DFT results

Crystal	Space group	Case	Method	Remark	Result
cubic In4Ir3Ru	Im-3m	-	r2SCAN+rVV10	-	bulk modulus 205 GPa
tetragonal Al4CuSc(118) slab	I4/mmm	-	r2SCAN	-	surface energy 1.40 J/m2
tetragonal BiInNi2Zr2	I-42d	-	HSE06	-	calculated least direct gap 0.50 eV
monoclinic Ir2Ru2YbSb12	C2/m	-	r2SCAN	-	net magnetic moment 0.00 μB/atom
α-SnSe(100) slab	Pnma	-	r2SCAN+rVV10	-	surface energy 0.27 J/m2
tetragonal Cu2LaCaO4	I4/mmm	-	r2SCAN	-	shear modulus 62 GPa; Young's modulus 162 GPa
monoclinic WScB4	P2/m	temperature: 600, bands: hse06	Boltzmann transport with scattering in proportion to the density of states (r2SCAN's bands fitted to HSE06's, with spin-orbit coupling)	-	Seebeck coefficient without doping at 600 K, with scattering in proportion to the density of states -57 μV/K
orthorhombic SnMg2O4(110) slab	Cmmm	-	r2SCAN	may be polar	surface energy 2.81 J/m2
NbBeB	P63/mmc	-	r2SCAN	-	density 6.20 g/cm³; energy above competing phases 12 meV/atom; cohesive energy 6.17 eV/atom; states at Fermi level 0.12 per eV per atom
monoclinic Cs2WO6Te(100) slab	P21/m	-	r2SCAN	-	ionization energy 4.57 eV
cubic Fe4EuP12	Im-3	-	r2SCAN	-	density 5.25 g/cm³; energy above competing phases -12 meV/atom; cohesive energy 4.14 eV/atom; states at Fermi level 0.22 per eV per atom
tetragonal Ag5Pd4Sm	P4/mmm	-	phonons alone in r2SCAN, at 300 K	-	mean free path of electrons at 300 K in r2SCAN 27.7 nm
monoclinic ZnSb2	P21/c	temperature: 900, bands: hse06, carriers: electrons, doping: 19	phonons at Γ and the response to a field (r2SCAN)	-	static permittivity, as AMSET was given it 15.0; polar phonon's effective energy 17 meV
monoclinic InSb2SeS3Cl	P2/m	-	r2SCAN+rVV10	-	volume 23.3 Å³/atom
Mg3Ti4N7	C2/m	-	r2SCAN	-	shear modulus 182 GPa; Young's modulus 432 GPa
tetragonal AlMg2SbN4	I-4	-	HSE06	-	calculated band gap 3.34 eV
triclinic V5K3O14	P-1	temperature: 300	Boltzmann equation in r2SCAN+rVV10	-	mean lattice thermal conductivity in r2SCAN with dispersion forces at 300 K 0.75 W/(m K); lattice thermal conductivity in its worst direction at 300 K by the Boltzmann equation in r2SCAN 0.60 W/(m K); ratio of the best direction's lattice thermal conductivity to the worst's at 300 K by the Boltzmann equation in r2SCAN 1.44; mean width of the phonons, as a share of their frequency, at 300 K by the Boltzmann equation in r2SCAN 4.19 %; share of the lattice thermal conductivity that is tunnelling between modes at 300 K by the Boltzmann equation in r2SCAN 34.20 %
tetragonal Al2NaKTe4(310) slab	P4/mcc	-	r2SCAN+rVV10	-	surface energy 0.38 J/m2
tetragonal BeSiN2(113) slab	P-4m2	-	r2SCAN+rVV10	-	surface energy 3.36 J/m2
orthorhombic ZnMgO2	Pmc21	temperature: 300, mass of: Mg, mass: 65.4	Boltzmann equation in r2SCAN, with Mg's mass set to 65.4	-	share of the lattice thermal conductivity that is tunnelling between modes at 300 K by the Boltzmann equation in r2SCAN, with one element's mass changed 0.37 %; share of the heat-carrying phonons' scattering that is by four-phonon collisions at 300 K by the Boltzmann equation in r2SCAN, with one element's mass changed 8.1 %; free path beyond which half of the heat is carried at 300 K by the Boltzmann equation in r2SCAN, with one element's mass changed 115.8 nm; lattice thermal conductivity along a at 300 K by the Boltzmann equation in r2SCAN, with one element's mass changed 47.71 W/(m K); lattice thermal conductivity along b at 300 K by the Boltzmann equation in r2SCAN, with one element's mass changed 41.69 W/(m K); lattice thermal conductivity along c at 300 K by the Boltzmann equation in r2SCAN, with one element's mass changed 48.72 W/(m K)
orthorhombic AlGaO3	Pna21	-	r2SCAN	-	static dielectric constant 11.8
monoclinic PdMnO4	P2/c	gap: HSE06, wavelength: 193, thickness: 500	r2SCAN+U with independent particles and HSE06's gap, at long wavelengths	-	long-wave refractive index by independent particles 3.09; long-wave birefringence by independent particles 0.060
orthorhombic GaZnLiO3	C222	-	HSE06	-	net magnetic moment 0.00 μB/atom
trigonal AlSiAs	P3m1	temperature: 300	r2SCAN	-	lattice thermal conductivity in its best direction at 300 K by the Boltzmann equation in r2SCAN 70.29 W/(m K); mean lattice thermal conductivity with one isotope of each element at 300 K by the Boltzmann equation in r2SCAN 63.95 W/(m K); share of the heat-carrying phonons' scattering that is by four-phonon collisions at 300 K by the Boltzmann equation in r2SCAN 8.2 %; free path beyond which half of the heat is carried at 300 K by the Boltzmann equation in r2SCAN 374.3 nm; lattice thermal conductivity along a at 300 K by the Boltzmann equation in r2SCAN 70.29 W/(m K); lattice thermal conductivity along b at 300 K by the Boltzmann equation in r2SCAN 70.29 W/(m K)
tetragonal TaTi4N5	I4/m	spin-orbit: if heavy	derived from Eliashberg theory (on r2SCAN's linear response, with PBEsol's spin-orbit correction)	-	depairing current density without defects 231 MA/cm²
tetragonal TiCu2O4	I41/amd	-	r2SCAN+U	-	largest atomic moment 0.70 μB; magnetisation 0.00 T; lead of parallel spins over the best other order -6 meV per magnetic atom
monoclinic VCrO4	C2/m	-	r2SCAN+U	-	formation energy -2.33 eV/atom
NaMgScSe3	R3m	(01-15) surface	r2SCAN	may be polar	surface energy 0.51 J/m2
trigonal Ge2SbAsSe2	P3m1	-	HSE06 with spin-orbit coupling	-	narrowing of HSE06's band gap by spin-orbit coupling 0.00 eV
rhombohedral W3Nb(10-10) slab	R-3m	-	r2SCAN	-	work function 4.09 eV
cubic Pt7Si4	P-43m	-	r2SCAN	-	density 13.70 g/cm³; cohesive energy 5.99 eV/atom; states at Fermi level 0.335 per eV per atom
orthorhombic Ta2PbO6	Pnma	-	PBEsol	-	bulk modulus 131 GPa